Calculated properties

## otherwise adsorbate-free GaP(110), reaction AsH2* + H* → AsH* + H2(g) (elimination from an adsorbed fragment; the group's H leaves with the other site's H) at two bonded surface atoms (Ga-AsH2 and P-H), cell area 1.25 nm²
r2SCAN+rVV10 results
remark: charges from the smooth valence density
Bader charge of the reacting P atom at the transition state: -0.76 e
Bader charge of the reacting As atom at the transition state: 0.25 e